| Compound | Space group | Theory | Mean atomic volume [A^3/atom] |
|---|---|---|---|
| PtPd$_3$Ge$_2$Si$_2$ | Pm | MACE-MPA-0 (machine-learned potential) | 15.7 |